RhSi (rhodium silicide) in P213, #198, 0.2 at% Rh above stoichiometry / r2SCAN + dilute-defect thermodynamics (remark: this method missed its lab check on diffusion in compounds) / apparent activation energy for diffusion by the Rh vacancy mechanism at 300 °C, including vacancy formation and migration 5.01 eV / apparent activation energy for diffusion by the Si vacancy mechanism at 300 °C, including vacancy formation and migration 0.77 eV / total effective activation energy Q for diffusion by the Rh antisite/vacancy defect pair at 300 °C, sum of formation and migration terms 0.75 eV / apparent activation energy for interstitial-mediated diffusion at 300 °C, Rh interstitial, formation plus migration 4.23 eV / apparent activation energy for interstitial-mediated diffusion at 300 °C, Si interstitial, formation plus migration 6.69 eV
Rh2Si (rhodium silicide) in Pnma, #62, 0.2 at% Si above stoichiometry / RPBE + dilute-defect thermodynamics (remark: the same calculation in r2SCAN missed its lab check on diffusion in compounds) / effective activation energy for diffusion via Rh vacancies along the b axis at 300 °C (formation + migration) 1.32 eV / effective activation energy for diffusion along b via the Si antisite-vacancy pair at 300 °C (formation + migration) 1.19 eV / Q_eff for Rh interstitial-mediated diffusion, ∥ b, 300 °C (E_f + E_m) 4.96 eV / Q_eff for Si interstitial-mediated diffusion, ∥ b, 300 °C (E_f + E_m) 2.31 eV